Calculations on monoclinic Sc$_2$WO$_5$ in C2/c with r2SCAN+U yield a magnetic moment of 0.25 μ_B/atom.
Calculations on cubic Hf$_3$BeIn in Pm$\bar{3}$m with r²SCAN yield a magnetic moment of 0.00 μ_B/atom.
With HSE06+D3, we obtain for monoclinic Ag(IO$_3$)$_2$ in P2$_1$/c a magnetic moment of 0.00 μ_B/atom.
Calculations on tetragonal EuFe$_2$Ge$_2$ in I4/mmm with r²SCAN yield a magnetic moment of 0.26 μ_B/atom.
With r2SCAN0, we obtain for alpha-LiAlO$_2$ in R$\bar{3}$m a magnetic moment of 0.00 μ_B/atom.
Calculations on monoclinic Mn$_2$CoAs$_2$ in P2$_1$/m with r²SCAN yield a magnetic moment of 0.00 μ_B/atom.
With r²SCAN, we obtain for orthorhombic B$_2$O$_3$ in Cmcm a magnetic moment of 0.00 μ_B/atom.
With r²SCAN, we obtain for trigonal Lu$_3$C$_2$Cl in P$\bar{3}$m1 a magnetic moment of 0.00 μ_B/atom.
Calculations on monoclinic Ba$_2$InBSe$_5$ in P2/m with PBE yield a magnetic moment of 0.00 μ_B/atom.
With r²SCAN, we obtain for trigonal Pt$_8$Sb$_6$Te$_2$Cl$_3$ in P$\bar{3}$m1 a magnetic moment of 0.00 μ_B/atom.
With r2SCAN+rVV10, we obtain for trigonal YGeI in P$\bar{3}$m1 a magnetic moment of 0.00 μ_B/atom.
Calculations on tetragonal BaLa$_2$ZnS$_5$ in I4/mcm with PBE yield a magnetic moment of 0.00 μ_B/atom.
Calculations on tetragonal LuCr$_2$Ge$_2$ in I4/mmm with r²SCAN yield a magnetic moment of 0.00 μ_B/atom.
Calculations on rhombohedral Na$_3$TaS$_4$ in R3c with PBE yield a magnetic moment of 0.00 μ_B/atom.
With r²SCAN, we obtain for tetragonal Th$_3$Al$_2$ in P4/mbm (remark: the magnetic order is undecided) a magnetic moment of 0.17 μ_B/atom.
Calculations on orthorhombic Ca$_2$OsSi$_2$ in Immm with r²SCAN yield a magnetic moment of 0.00 μ_B/atom.
With r2SCAN+rVV10, we obtain for tetragonal CrF$_2$ in P4$_2$/mnm a magnetic moment of 1.33 μ_B/atom.
With r²SCAN, we obtain for tetragonal LiLaRhO$_4$ in I4/mcm a magnetic moment of 0.00 μ_B/atom.
Calculations on orthorhombic MnF$_2$·H$_2$O in Amm2 with r2SCAN+U yield a magnetic moment of 0.00 μ_B/atom.
Calculations on tetragonal Co$_7$O$_8$ in I$\bar{4}$m2 with r2SCAN+U yield a magnetic moment of 0.47 μ_B/atom.
With r2SCAN+rVV10, we obtain for orthorhombic KBiFe$_2$O$_5$ in Pbcn a magnetic moment of 0.00 μ_B/atom.
With r2SCANh, we obtain for trigonal Li$_4$AuCl$_5$ in P$\bar{3}$1m a magnetic moment of 0.00 μ_B/atom.
Calculations on half-Heusler HfPtGe in F$\bar{4}$3m with r²SCAN yield a magnetic moment of 0.00 μ_B/atom.
With HSE06, we obtain for cubic Rb$_2$PbZnF$_6$ in Fm$\bar{3}$m a magnetic moment of 0.00 μ_B/atom.